Formula & Space group & System & Functional & Remark & Result & experimental value \\
\hline
Co3Ag & Imm2 & +4.5% shear strain between [001] and [010] & DFT (PBEsol) & - & density of states within about 0.2 eV of the Fermi level 0.894 states/eV per atom; spin polarisation near the Fermi level -63.31 %; largest spin moment on one atom 1.693 μB; energy relative to the unstrained cell 2.612 meV/atom; shear stress 1.569 GPa & - \\
hcp zirconium & - & - & DFT (PBEsol) & - & density of states within about 0.2 eV of the Fermi level 1.113 states/eV per atom; shear modulus (Hill average) 31.16 GPa; Young's modulus (Hill average) 84.59 GPa; elastic constant C11 143.5 GPa; elastic constant C12 70.33 GPa; elastic constant C13 73.09 GPa & shear modulus 36 GPa (polycrystal, 298 K, arc-melted sponge Zr, dynamic), Young's modulus 94.5 GPa (hexagonal, 298 K), C11 143.4 GPa (hcp, single crystal, 298 K), C12 74 GPa (hexagonal, single crystal, 298 K), C13 64.8 GPa (α, single crystal, 73 K) \\
Nd2NiSi3 (neodymium nickel silicide) & P-6m2, hexagonal & - & DFT (PBEsol) & - & density of states within about 0.2 eV of the Fermi level 1.991 states/eV per atom; spin polarisation near the Fermi level 60.69 %; largest spin moment on one atom 2.954 μB & - \\
rutile NbO2 & P42/mnm & at 4 GPa & SCAN & - & density of states within about 0.2 eV of the Fermi level 0.434 states/eV per atom & - \\
Ti2CN & R-3m & +6.75% shear strain between [0001] and [11-20] & optB88-vdW & - & density of states within about 0.2 eV of the Fermi level 0.336 states/eV per atom; mean Fermi velocity 5.749 10⁵ m/s & - \\
Ti2Mo2CN & Cmmm, orthorhombic & - & PW91 & - & density of states within about 0.2 eV of the Fermi level 0.717 states/eV per atom & - \\
CuAl2 (copper dialuminide) & I4/mmm, tetragonal & under biaxial strain of +2.4% in the (001) plane, other dimensions fixed & r2SCAN meta-GGA & - & density of states within about 0.2 eV of the Fermi level 0.346 states/eV per atom; mean Fermi velocity 11.68 10⁵ m/s; energy relative to the unstrained cell 12.22 meV/atom; mean in-plane stress, positive in tension 5.651 GPa & - \\
CsV2P2 (cesium vanadium phosphide) & I4/mmm, tetragonal & at the lattice parameters of CsMn2P2 & DFT (PBEsol) & - & density of states within about 0.2 eV of the Fermi level 0.918 states/eV per atom & - \\
Si4GeSn3 & R3m, rhombohedral & - & DFT (PBE) & - & density of states within about 0.2 eV of the Fermi level 0.176 states/eV per atom & - \\
ZrTi2Si2Ge & Cmmm, orthorhombic & +0.75% uniaxial deformation along [100] & DFT (PBE) & - & density of states within about 0.2 eV of the Fermi level 0.568 states/eV per atom; energy relative to the unstrained cell 0.329 meV/atom; uniaxial stress, positive in tension 1.030 GPa & - \\
tetragonal LaC2 & I4/mmm & - & DFT (PBE) & - & density of states within about 0.2 eV of the Fermi level 0.336 states/eV per atom; mean Fermi velocity 7.174 10⁵ m/s & - \\
PtNiGe2 & Pmn21 & +1% biaxial strain in the (001) plane & r2SCAN meta-GGA & - & density of states within about 0.2 eV of the Fermi level 0.301 states/eV per atom; energy relative to the unstrained cell 1.784 meV/atom; mean in-plane stress, positive in tension 2.125 GPa & - \\
CrNbSe4 (chromium niobium selenide) & - & sheet, biaxial strain ε_∥ = +1.2% & DFT (PBEsol) & - & density of states within about 0.2 eV of the Fermi level 0.444 states/eV per atom; spin polarisation near the Fermi level 12.33 %; largest spin moment on one atom 2.317 μB; energy relative to the unstrained cell 1.980 meV/atom; mean in-plane stress, positive in tension 0.903 N/m & - \\
PtNi3Si4 (platinum nickel silicide) & Pm, monoclinic & +3% uniaxial deformation along [010] & DFT (PBEsol) & - & density of states within about 0.2 eV of the Fermi level 0.284 states/eV per atom & - \\
HfNbN2 (hafnium niobium nitride) & P-6m2, hexagonal & - & DFT (PBEsol) & - & density of states within about 0.2 eV of the Fermi level 0.336 states/eV per atom; mean Fermi velocity 4.708 10⁵ m/s & - \\
CoTiF6 & Fm-3m & -1.5% biaxial strain in the (001) plane & AM05 & not the ground state & density of states within about 0.2 eV of the Fermi level 0.802 states/eV per atom; spin polarisation near the Fermi level -100 %; largest spin moment on one atom 2.712 μB & - \\
Na2Ti2Sb2O & I4/mmm, tetragonal & +1.2% (001) biaxial strain & DFT (PBEsol) & - & density of states within about 0.2 eV of the Fermi level 0.593 states/eV per atom; spin polarisation near the Fermi level -5.89 %; largest spin moment on one atom 0.085 μB & - \\
Ti-Al compound Ti3Al5 & Pmmm, orthorhombic & -1.5% (001) biaxial strain & r2SCAN meta-GGA & - & density of states within about 0.2 eV of the Fermi level 0.535 states/eV per atom; energy relative to the unstrained cell 5.730 meV/atom; mean in-plane stress, positive in tension -3.705 GPa & - \\
B2 LuAu & - & - & DFT (PBE) & - & density of states within about 0.2 eV of the Fermi level 0.493 states/eV per atom; mean Fermi velocity 7.050 10⁵ m/s; shear modulus (Hill average) 38.08 GPa; Young's modulus (Hill average) 100.7 GPa; elastic constant C11 138.3 GPa; elastic constant C12 72.79 GPa & - \\
PtPdGeSi & P2_1/m, monoclinic & - & AM05 & - & density of states within about 0.2 eV of the Fermi level 0.279 states/eV per atom & - \\
rock-salt titanium mononitride & - & - & DFT (PBEsol) & - & density of states within about 0.2 eV of the Fermi level 0.402 states/eV per atom; mean Fermi velocity 7.314 10⁵ m/s; shear modulus (Hill average) 201.0 GPa; Young's modulus (Hill average) 493.1 GPa; elastic constant C11 641.8 GPa; elastic constant C12 130.5 GPa & shear modulus 173 GPa (Brillouin scattering), Young's modulus 350 GPa, C11 625 GPa (cubic), C12 165 GPa (cubic) \\
NbSe2 (niobium diselenide) & P6_3/mmc, hexagonal & under an applied pressure of 2 GPa & GFN1-xTB (tight binding) & - & density of states within about 0.2 eV of the Fermi level 1.387 states/eV per atom & - \\
NdTe & Fm-3m & - & AM05+SOC & - & density of states within about 0.2 eV of the Fermi level 4.879 states/eV per atom; mean Fermi velocity 0.485 10⁵ m/s; largest spin moment on one atom 3.443 μB & ordered moment 1.1 μB (cubic, for Nd, 4.2 K) \\
In2GaAlSe6 (indium gallium aluminum selenide) & R3, rhombohedral & - & r2SCAN+rVV10 & doubtful & density of states within about 0.2 eV of the Fermi level 0.011 states/eV per atom & - \\